orthorhombic AgSn (No. 63) | DFT-LDA | density of states N(E) averaged over approximately E_F ± 0.2 eV: 0.379 states/eV per atom | avg. Fermi velocity v_F: 10.00 10⁵ m/s
tetragonal Ag2RhCu (No. 99) | DFT (PBEsol) | density of states N(E) averaged over approximately E_F ± 0.2 eV: 0.966 states/eV per atom | avg. Fermi velocity v_F: 3.229 10⁵ m/s | spin polarisation of the electronic states near the Fermi level: -15.38 % | arithmetic mean of the Voigt and Reuss shear moduli: 47.35 GPa | VRH Young's modulus: 129.1 GPa | C11: 219.1 GPa